InGeSe$_{3}$ [P-31m] was studied in vdW-DF3-opt2, where its ΔH$_{f}$ equals -0.38 eV per atom.
Within revTPSS, Zr$_{4}$AlN$_{2}$ [P6$_{3}$/mmc] is found to have a ΔH$_{f}$ of -1.22 eV per atom.
Within r²SCAN+rVV10, InSiSe$_{3}$ [P-31m] is found to have a ΔH$_{f}$ of -0.62 eV per atom.
Bi$_{2}$Sn$_{3}$Se$_{6}$ [R-3m] was studied in HSE06, where its ΔH$_{f}$ equals -0.39 eV per atom.
Zr$_{36}$InGe$_{17}$N$_{18}$ [P-6m2] was studied in r2SCAN, where its ΔH$_{f}$ equals -1.27 eV per atom.
W$_{24}$Mo$_{7}$Ge [Fm-3m] was studied in r2SCAN, where its ΔH$_{f}$ equals 0.03 eV per atom.
Within r2SCAN, Zr4IrCu [I422] is found to have a ΔH$_{f}$ of -0.43 eV per atom.
AgAl$_{3}$As$_{2}$Te$_{2}$ [P-4m2] was studied in r²SCAN+rVV10, where its ΔH$_{f}$ equals -0.47 eV per atom.